First-principles data

Q: What does SevenNet-l3i5 (machine-learned potential) give for the point defect V$_\text{Bi}^{0}$ in potassium copper bismuth chloride KCu$_{2}$BiCl$_{6}$ (space group R$\bar{3}$) (pure-element reservoirs, 40-atom supercell)?
A: The energy of formation is 2.10 eV.

Q: What does r2SCAN+rVV10 give for the H1 La1 O1(110) surface (space group F$\bar{4}$3m) (7.9 Å thick layer)?
A: The electron affinity is 0.97 eV.